crystal	space group	theory	remark	enthalpy of mixing ΔH_mix from the Immm end members HfTi3O8 and HfSn3O8 [meV/atom]
HfTi2SnO8	Imm2	hybrid DFT (HSE06)	doubtful: it includes the strain energy of another functional's geometry	15.87